Task: estimate the MACE-MPA-0 (machine-learned potential) result for Zr3Se in Cmcm.
Answer: lowest q = 0 optical phonon frequency ν_opt (minus sign if imaginary) 65.08 cm-1

Task: estimate the CHGNet 0.3.0+D3(BJ) (machine-learned potential) result for C4H21NO6 in P21/m (under 2 GPa pressure).
Answer: lowest q = 0 optical phonon frequency ν_opt (minus sign if imaginary) 64.97 cm-1

Task: estimate the HSE06 result for MgAu2Ga in Fm-3m.
Answer: lowest q = 0 optical phonon frequency ν_opt (minus sign if imaginary) 64.23 cm-1

Task: estimate the PBEsol result for HgMg3S4 in R3m.
Answer: lowest q = 0 optical phonon frequency ν_opt (minus sign if imaginary) 29.16 cm-1

Task: estimate the EAM (force field) result for Mo3Ag4Cu in P2/m (remark: doubtful: it relaxed to a cell whose proportions differ from the given one's by over 8%).
Answer: lowest q = 0 optical phonon frequency ν_opt (minus sign if imaginary) 46.88 cm-1

Task: estimate the PBEsol result for Ba2AlGeP in P21/m.
Answer: lowest q = 0 optical phonon frequency ν_opt (minus sign if imaginary) 48.65 cm-1

Q: What does PBEsol give for Mg2CdZn2S5 in I-4m2?
A: The lowest q = 0 optical phonon frequency ν_opt (minus sign if imaginary) is 46.24 cm-1.

Q: What does MACE-MPA-0 (machine-learned potential) give for TiMo2CrN4 in P3m1?
A: The lowest q = 0 optical phonon frequency ν_opt (minus sign if imaginary) is 100.0 cm-1.

Q: What does MACE-MPA-0 (machine-learned potential) give for La2OsRu2Ni in C2/m?
A: The lowest q = 0 optical phonon frequency ν_opt (minus sign if imaginary) is 54.39 cm-1.

Q: What does PET-OMat-S (machine-learned potential) give for CrMoO3 in R-3c?
A: The lowest q = 0 optical phonon frequency ν_opt (minus sign if imaginary) is -210.5 cm-1.

Task: estimate the MACE-MPA-0 (machine-learned potential) result for Nd2InNO3 in I4mm.
Answer: lowest q = 0 optical phonon frequency ν_opt (minus sign if imaginary) 45.37 cm-1

Task: estimate the MACE-MPA-0 (machine-learned potential) result for Y4SeS2 in R-3m.
Answer: lowest q = 0 optical phonon frequency ν_opt (minus sign if imaginary) 59.21 cm-1